Simulation summary

Compound & Case & Method & Remark & Initial-state contribution to the Zn 1s binding energy shift from the average over Zn atoms in the defect-free film [eV] \\
\hline
InGaZnO4 in a low-density amorphous state at 5.24 g/cm³ & Zn atom (neighbours O at 1.89, 1.97, 1.97 and 2.05 Å; nearest metal Zn at 2.77 Å), defect-free, melt-quenched sample 1 & DFT-r2SCAN & not checked against measurements; a learned potential made the glass & 0.09 \\